Computed values

## gaseous Fe(acac)⁻, quintet, anion of: (acetylacetonato)iron
ωB97X-D3(BJ) results
distance from central Fe to ligand O: 2.112 Å
θ(O–Fe–O): 83 °

## gaseous FeOF2⁻, sextet, anion of: difluorooxoiron
ωB97X-D3(BJ) results
Fe–O separation: 1.684 Å
distance from central Fe to ligand F: 1.869 Å
θ(F–Fe–F): 111 °
bond angle ∠(F–Fe–O): 125 °

## gaseous FeO⁻, quartet, anion of: iron monoxide
ωB97X-D3(BJ) results
Fe–O separation: 1.642 Å

## gaseous FeOBr2, name: dibromooxoiron
ωB97X-D3(BJ) results
Fe–O separation: 1.576 Å
distance from central Fe to ligand Br: 2.252 Å
θ(Br–Fe–Br): 141 °
bond angle ∠(Br–Fe–O): 109 °

## gaseous FeO2, name: iron dioxide
ωB97X-D3(BJ) results
remark: a ground state's spin is unsure
distance from central Fe to ligand O: 1.586 Å
θ(O–Fe–O): 118 °

## gaseous FeOF2, name: difluorooxoiron
ωB97X-D3(BJ) results
Fe–O separation: 1.576 Å
distance from central Fe to ligand F: 1.733 Å
θ(F–Fe–F): 145 °
bond angle ∠(F–Fe–O): 108 °

## gaseous FeOF, name: fluorooxoiron
ωB97X-D3(BJ) results
remark: a ground state's spin is unsure
Fe–O separation: 1.631 Å
Fe–F separation: 1.797 Å
bond angle ∠(F–Fe–O): 176 °

## gaseous Fe(thd)2, thd: 2,2,6,6-tetramethyl-3,5-heptanedionato
PBE0-D3(BJ) results
interatomic distance between the central iron atom and the oxygen atom of the ligand: 1.946 Å
IAO charge on the central Fe: 1.40 e
Q_Bader of the central Fe: 1.51 e